First-principles data

| formula | symmetry | system | theory | remark | result |
|---|---|---|---|---|---|
| monoclinic ZrO2 | P21/c | N_O-Y_Zr complex, charge +3, spin 1/2, on the O site with 3 Zr at a mean 2.09 Å, about C1 symmetry, nucleus: O with 4 Zr at 2.13 to 2.27 Å, 2.56 Å from the atom with the most spin | DD-PBE0 on HSE06 geometries | - | isotropic ¹⁷O hyperfine coupling a -9.14 MHz; axial ¹⁷O hyperfine coupling b (A∥ = a + 2b) -3.25 MHz; quadrupole coupling eQVzz/h of ¹⁷O -1.06 MHz; net spin on the atom (in its Voronoi cell) 0.018 electrons |
| monoclinic HfO2 | P21/c | Rh_Hf, charge 0, spin 1/2, about C1 symmetry, nucleus: O with 1 Rh at 2.09 Å and 3 Hf at 2.17 to 2.27 Å, 2.09 Å from the atom with the most spin | PBEsol on HSE06 geometries | - | isotropic ¹⁷O hyperfine coupling a -11.0 MHz; axial ¹⁷O hyperfine coupling b (A∥ = a + 2b) -7.77 MHz; quadrupole coupling eQVzz/h of ¹⁷O -3.98 MHz; net spin on the atom (in its Voronoi cell) 0.048 electrons |
| HfSiO4 | I41/amd | B_Si-V_O complex, charge +2, spin 1/2, about Cs symmetry, nucleus: O with 1 B at 1.41 Å and 1 Hf at 2.25 Å, with the most spin | HSE | - | isotropic ¹⁷O hyperfine coupling a -56.1 MHz; axial ¹⁷O hyperfine coupling b (A∥ = a + 2b) -119 MHz; quadrupole coupling eQVzz/h of ¹⁷O -10.4 MHz; field-gradient asymmetry η 0.53; net spin on the atom (in its Voronoi cell) 0.751 electrons; net s spin on the atom (in its PAW sphere) 0.012 electrons |
| cubic Y2O3 | Ia-3 | Ge_Y-Si_Y complex, charge +1, spin 1/2, on the Y site with 6 O at a mean 2.28 Å and the Y site with 6 O at a mean 2.28 Å, about C1 symmetry, nucleus: O with 1 Ge at 1.89 Å and 3 Y at 2.37 to 2.47 Å, 1.89 Å from the atom with the most spin | HSE | this charge is never the stable one | isotropic ¹⁷O hyperfine coupling a -63.9 MHz; axial ¹⁷O hyperfine coupling b (A∥ = a + 2b) -16.9 MHz; quadrupole coupling eQVzz/h of ¹⁷O -5.03 MHz; field-gradient asymmetry η 0.33; net spin on the atom (in its Voronoi cell) 0.107 electrons; net s spin on the atom (in its PAW sphere) 0.008 electrons |
| beta-Ga2O3 | C2/m | C on O's site next to C on O's site, charge +1, spin 1/2, on the O site with 3 Ga at a mean 1.91 Å and the O site with 3 Ga at a mean 1.91 Å, about Ci symmetry, nucleus: O with 3 Ga at 1.81 to 1.95 Å, 3.36 Å from the atom with the most spin, mean of 2 alike | PBEsol on HSE06 geometries | - | isotropic ¹⁷O hyperfine coupling a -8.95 MHz; axial ¹⁷O hyperfine coupling b (A∥ = a + 2b) -3.04 MHz; quadrupole coupling eQVzz/h of ¹⁷O 6.65 MHz; net spin on the atom (in its Voronoi cell) 0.018 electrons |
| tetragonal SrTiO3 | I4/mcm | Pt on Ti's site, charge +1, spin 1/2, about C1 symmetry, nucleus: O with 1 Pt at 1.93 Å, 1 Ti at 2.07 Å and 3 Sr at 2.64 to 2.78 Å, 1.93 Å from the atom with the most spin | r²SCAN on HSE06 geometries | some of the distortion may be the host's own; in a test radical the isotropic part was over 25% off the all-electron value | isotropic ¹⁷O hyperfine coupling a -15.1 MHz; axial ¹⁷O hyperfine coupling b (A∥ = a + 2b) -21.3 MHz |
| sapphire (Al2O3) | - | Ga_Al-Cu_i complex, charge +3, spin 1, about C1 symmetry, nucleus: O with 4 Al at 1.91 to 2.12 Å and 1 Cu at 1.92 Å, 1.92 Å from the atom with the most spin, the higher in isotropic coupling's size of 2 such | r²SCAN on HSE06 geometries | in a test radical the isotropic part was over 25% off the all-electron value | isotropic ¹⁷O hyperfine coupling a -22.0 MHz; axial ¹⁷O hyperfine coupling b (A∥ = a + 2b) -15.1 MHz |
| ordered Hf0.5Zr0.5O2 | Pc | W_Hf, polar orthorhombic phase, Hf and Zr in alternate (001) planes, charge +1, spin 1/2, about C1 symmetry, nucleus: O with 1 W at 1.93 Å, 1 Hf at 2.23 Å and 1 Zr at 2.24 Å, 1.93 Å from the atom with the most spin | PBEsol on HSE06 geometries | - | isotropic ¹⁷O hyperfine coupling a 1.97 MHz; axial ¹⁷O hyperfine coupling b (A∥ = a + 2b) -8.73 MHz; quadrupole coupling eQVzz/h of ¹⁷O 3.53 MHz; net spin on the atom (in its Voronoi cell) 0.065 electrons |
| MgO | Fm-3m | Al on Mg's site next to N on O's site, charge +1, spin 1/2, about C2v symmetry, nucleus: O with 1 Al at 1.99 Å and 5 Mg at 2.10 to 2.24 Å, 2.81 Å from the atom with the most spin, mean of 4 alike | PBEsol on HSE06 geometries | - | isotropic ¹⁷O hyperfine coupling a -0.70 MHz; axial ¹⁷O hyperfine coupling b (A∥ = a + 2b) -3.33 MHz; quadrupole coupling eQVzz/h of ¹⁷O -1.52 MHz; net spin on the atom (in its Voronoi cell) 0.018 electrons |
| α-quartz SiO2 | P3221 | Zr on Si's site next to interstitial Cu, charge +2, spin 1/2, about C1 symmetry, nucleus: O with 2 Si at 1.64 to 1.66 Å and 1 Cu at 2.28 Å, 2.28 Å from the atom with the most spin | HSE | - | isotropic ¹⁷O hyperfine coupling a -15.8 MHz; axial ¹⁷O hyperfine coupling b (A∥ = a + 2b) -5.11 MHz; quadrupole coupling eQVzz/h of ¹⁷O -4.68 MHz; field-gradient asymmetry η 0.84; net spin on the atom (in its Voronoi cell) 0.024 electrons; net s spin on the atom (in its PAW sphere) 0.002 electrons |